At the HSE06 level, Rb2Li2Zn2Te3S (space group C2) (remark: doubtful) shows a harmonic average of the effective mass of holes over crystal directions of 0.762 m₀. At the r2SCAN+D3(BJ) level, a free-standing 2D crystal of SiSbSe3 (space group R-3) (2 monolayers) shows a harmonic average of the effective mass of holes over crystal directions of 0.821 m₀.